Computed values

compound & space group & method & result \\
\hline
TiH$_2$I$_3$ & No. 194 & HSE & calculated smallest valence-to-conduction band separation at the same k-point 2.17 eV; calculated band gap including spin-orbit coupling 2.10 eV \\
Ca$_2$Pd$_2$Ag & No. 71 & r²SCAN & L* value 76; color coordinate a* -3; colour coordinate b* 4; chroma C* 5 \\